Calculated properties

Task: estimate the r2SCAN result for Sr2CuZn3 in Fmmm.
Answer: V_zz(Cu) 4.04 ×10²¹ V/m², electric field gradient asymmetry η at the copper nucleus 0.07, Cu NQCC (absolute value) 21.5 MHz and highest-frequency Cu NQR line 10.8 MHz

Task: estimate the r2SCAN result for Ba3Sr9Al4O16F4 in P422.
Answer: average volume per atom 15 Å3/atom

Q: What does r2SCAN+U give for KCdNpCl6 in P-31c?
A: The μ_Np is 3.71 μ_B.

Task: estimate the r2SCAN result for ThRhSi₃ in #107.
Answer: color coordinate L* 78, CIE a* -1, colour coordinate b* 3 and CIELAB chroma C* 3

Q: What does r2SCAN+rVV10 give for Cs₃Pu₄Br₁₂ in #71?
A: The magnetisation μ_0M is 0.35 T and the electron spin polarisation at ε_F is 100 %.

Task: estimate the r2SCAN+rVV10 result for C₆H₅ClN₄ in #14.
Answer: average QTAIM atomic volume of C 8.3 Å3, average QTAIM atomic volume of H 6.2 Å3, average QTAIM atomic volume of N 13.7 Å3 and average QTAIM atomic volume of Cl 28.2 Å3

Task: estimate the r2SCAN result for HfRuAl₃ in #221.
Answer: shortest Ru–Al distance 2.59 Å, Al–Al nearest-neighbor distance 2.66 Å and shortest Hf–Al distance 2.85 Å

Task: estimate the r2SCAN+rVV10 result for TlIn2UCl8 in P2/m.
Answer: μ_U 1.16 μ_B